According to PBEsol, ZrFe4P2 [P42/mnm] (remark: the magnetic order is undecided) has a net spin moment of 0.1 Bohr magnetons per atom.

According to r²SCAN+U, monoclinic chromium molybdenum fluoride (CrMoF7) [C2/c] has a net spin moment of 0.0 Bohr magnetons per atom.

At the r2SCAN level, GeSi2O6 [P4/mmm] shows a net spin moment of 0.0 Bohr magnetons per atom.

According to HSE06, cubic potassium thioantimonate (K3SbS4) [I-43m] has a net spin moment of 0.0 Bohr magnetons per atom.

At the r²SCAN+rVV10 level, orthorhombic potassium lithium lanthanum oxide (KLiLa2O4) [Pmc2_1] shows a net spin moment of 0.0 Bohr magnetons per atom.

At the r2SCAN level, Mn2CrTiS6 [C2] shows a net spin moment of 0.0 Bohr magnetons per atom.

According to r2SCAN, rhombohedral Os7Ir5 intermetallic [R-3] has a net spin moment of 0.0 Bohr magnetons per atom.

At the r2SCAN level, orthorhombic Na2GeO2Te [Cmc2_1] shows a net spin moment of 0.0 Bohr magnetons per atom.

At the HSE06 level, Zn2Hf3Ta2O13 [P1] shows a net spin moment of 0.0 Bohr magnetons per atom.

According to r2SCAN, orthorhombic copper cadmium vanadium oxide (CuCdV2O6) [Immm] has a net spin moment of 0.1 Bohr magnetons per atom.

At the r2SCAN level, KBaNb2O6 [Fm-3m] shows a net spin moment of 0.0 Bohr magnetons per atom.

At the PBE level, tetragonal thallium iodide (TlI) [I4_1/a] shows a net spin moment of 0.0 Bohr magnetons per atom.

According to r2SCAN, tetragonal BaAgSF [P4/nmm] has a net spin moment of 0.0 Bohr magnetons per atom.

According to r²SCAN+U, cubic Ar2LaMoF6 [Fm-3m] has a net spin moment of 0.0 Bohr magnetons per atom.

According to r2SCAN, trigonal U3N2S [P-3m1] (remark: the magnetic order is undecided) has a net spin moment of 0.0 Bohr magnetons per atom.

At the r²SCAN+rVV10 level, tetragonal MnCoPt2 intermetallic [P4/mmm] shows a net spin moment of 0.0 Bohr magnetons per atom.

At the r2SCAN level, triclinic Ta3Ni4Ir3Pt2 intermetallic [P-1] shows a net spin moment of 0.0 Bohr magnetons per atom.

According to HSE06, Ba2CuAuAs2 [P-3m1] has a net spin moment of 0.0 Bohr magnetons per atom.

At the PBE level, rhombohedral TiTa2Os2 intermetallic [R-3m] shows a net spin moment of 0.0 Bohr magnetons per atom.

According to r2SCAN, tetragonal Gd2Ni3B3C2 [P4/nmm] (remark: the magnetic order is undecided) has a net spin moment of 1.4 Bohr magnetons per atom.

According to r2SCAN, orthorhombic MgTiNbSn intermetallic [Ama2] has a net spin moment of 0.0 Bohr magnetons per atom.

At the r2SCAN level, monoclinic Lu2CuPS2 [C2/m] shows a net spin moment of 0.0 Bohr magnetons per atom.

According to r2SCAN, orthorhombic titanium gallium germanide (TiGaGe) [Cmcm] has a net spin moment of 0.0 Bohr magnetons per atom.

At the r2SCAN level, hexagonal NaNi3BAs [P6/mmm] shows a net spin moment of 0.0 Bohr magnetons per atom.

According to r²SCAN+U, monoclinic Li2Co3TeO8 [C2/m] has a net spin moment of 0.2 Bohr magnetons per atom.

At the r²SCAN+D4 level, monoclinic Sb4H3Cl9 [Pm] shows a net spin moment of 0.0 Bohr magnetons per atom.

According to r2SCAN, Ag2Hg3S4 [I222] has a net spin moment of 0.0 Bohr magnetons per atom.

At the r²SCAN+rVV10 level, trigonal CdSi5P5Cl2 [P3m1] shows a net spin moment of 0.0 Bohr magnetons per atom.

According to PBE, hexagonal SmPt2In intermetallic [P6_3/mmc] (remark: 4f moments left out) has a net spin moment of 0.0 Bohr magnetons per atom.

At the r2SCAN level, trigonal chromium zirconium sulfide (CrZrS2) [P-3m1] (remark: the magnetic order is undecided) shows a net spin moment of 1.0 Bohr magnetons per atom.

At the r²SCAN+U level, monoclinic KCoIO6 [C2/c] (remark: the magnetic order is undecided) shows a net spin moment of 0.1 Bohr magnetons per atom.

At the r2SCAN level, trigonal sodium hexachlorozirconate (Na2ZrCl6) [P321] shows a net spin moment of 0.0 Bohr magnetons per atom.